Simulation summary

formula	symmetry	system	method	remark	result
Hf₃NbNi₂	Fmm2, No. 42	-	hybrid DFT (HSE06)	-	calculated energy band gap 0.00 eV
ordered Mg₀.₄Hg₀.₆Se₀.₆Te₀.₄	R3m, No. 160	-1.5% equibiaxial strain in (0001)	B3PW91	-	calculated energy band gap 0.34 eV
molybdenum dinitride	P6₃/mmc, No. 194	at 10 GPa	PET-OMat-S+D3(BJ) (machine-learned potential)	-	V/N 9.1 Å3/atom
Ba₂Sr₂P₂O	I4/mmm, No. 139	-	WC	doubtful: it includes the strain energy of another functional's geometry	ΔEf -1.60 eV atom⁻¹
Sr₂AlVO₆	Fm3̄m, No. 225	-	DFT (PBEsol)	-	bulk elastic modulus 186 GPa
NbZn₂Si	P4/mmm, No. 123	-	optB86b-vdW	-	electronic DOS in a window of about ±0.2 eV centered on the Fermi energy 0.526 states/eV per atom; Fermi-surface average of vF 5.129 10⁵ m/s
CaTi₂Ir₂	I4/mmm, No. 139	-	optB88-vdW	doubtful: it includes the strain energy of another functional's geometry	ΔEf -0.81 eV atom⁻¹
WTaS₃Se	P3m1, No. 156	-	hybrid DFT (HSE06)	-	electronic DOS in a window of about ±0.2 eV centered on the Fermi energy 0.363 states/eV per atom